Cu substituting for W at the (103)[010] symmetric tilt grain boundary in C11b WSi2, one solute atom per 1.00 nm²
functional: RPBE
remark: not checked against measurements
segregation energy from a substitutional site in bulk WSi2 (negative if bound) (most stable site): -0.80 eV